r²SCAN+U shifted to the HSE06 gap predicts that RbMgTiF<sub>6</sub> (rubidium magnesium titanium fluoride) [No. 74] has a n(0) of 1.43, an optical dielectric constant of 2.05, a refractive index n (λ = 589 nm) of 1.44, a birefringence in the long-wavelength limit of 0.012, a Δn(589 nm) of 0.011 and an Abbe's number of 74.
r²SCAN+rVV10 gives Rb<sub>4</sub>LiCe<sub>3</sub>Se<sub>8</sub> (rubidium lithium cerium selenide) [No. 166] a DOS at E<sub>F</sub> of 0.92 per eV per atom.
r²SCAN+rVV10 gives C<sub>16</sub>H<sub>20</sub>O<sub>2</sub>S [No. 2] an effective mass of holes at an angle of 4° to [01−1] of 9.0 m_0.
r2SCAN predicts that intermetallic Hf<sub>2</sub>Au<sub>6</sub>In [No. 12] has a mean interband ε″ (800–2500 nm) of 33.
r2SCAN gives ScRhGe [P4/nmm] an interband ε<sub>2</sub> at 0.5 eV of 45, an interband ε<sub>2</sub> at 0.75 eV of 33, an interband ε<sub>2</sub> at 1 eV of 25, an interband ε<sub>2</sub> at 1.25 eV of 25, an interband ε<sub>2</sub> at 1.5 eV of 17 and an interband ε<sub>2</sub> at 2 eV of 18.
r²SCAN+SOC gives RaSrO<sub>2</sub> (radium strontium oxide) [No. 166] a spin-orbit split-off energy of 0.43 eV, a valence-band spin-splitting energy of 0.00 meV, a valence-band spin-splitting coefficient α of 0.00 eV Å, a spin-orbit-induced spin splitting in the conduction band of 0.00 meV and a SOC-induced spin-splitting parameter α (conduction band) of 0.00 eV Å.
r²SCAN+U predicts that Fr2KMn2F7 [I4/mmm] has an in-plane (ab) hole effective mass of 27 m_0.
r²SCAN+rVV10 predicts that Na<sub>3</sub>CeY<sub>2</sub>Se<sub>6</sub> (sodium cerium yttrium selenide) [No. 12] has a magnetic moment of 0.08 μB per atom.
r2SCAN gives La<sub>3</sub>Pd<sub>2</sub>Ge<sub>3</sub> (lanthanum palladium germanide) [No. 63] an average Bader volume per La atom of 23.0 Å3, an average Bader volume per Pd atom of 23.5 Å3 and an average Bader volume per Ge atom of 25.6 Å3.
r2SCAN gives intermetallic La<sub>2</sub>Pd<sub>3</sub>AuAl<sub>4</sub> [No. 115] an interband ε<sub>2</sub> at 3 eV of 4.8 and an interband ε<sub>2</sub> at 5 eV of 6.5.
r²SCAN+rVV10 shifted to the HSE06 gap predicts that ordered Cs<sub>0.25</sub>Rb<sub>0.25</sub>Na<sub>0.5</sub>Cl [No. 10] has a RI at 589 nm (along b) of 1.61, a n (E ∥ a, λ = 589 nm) of 1.61 and a refractive index along c* at a wavelength of 589 nm of 1.62.
r²SCAN+rVV10 gives Ag<sub>2</sub>GaGeSe<sub>4</sub> [No. 82] an electric field gradient (EFG) V<sub>zz</sub> at gallium nuclei of 0.37 ×10²¹ V/m², a η of the EFG at Ga of 0.00, a magnitude of C<sub>Q</sub>(Ga) of 1.52 MHz, a highest Ga NQR frequency of 0.759 MHz, an electric field gradient (EFG) V<sub>zz</sub> at germanium nuclei of -0.45 ×10²¹ V/m² and a η of the EFG at Ge of 0.00.